Within HSE, InSiS<sub>3</sub> (R-3) is found to have a theoretical bandgap energy of 2.13 eV.
the Ag<sub>3</sub>Al (11-23) surface (R3) was studied in r²SCAN, where its E<sub>surf</sub> equals 1.20 J m-2.
Within HSE, zincblende beryllium polonide (F-43m) is found to have a V/N of 24.9 Å³/atom.
Within perturbation theory (r2SCAN), columbite-type magnesium metavanadate is found to have an electronic dielectric constant supplied to AMSET of 5.6.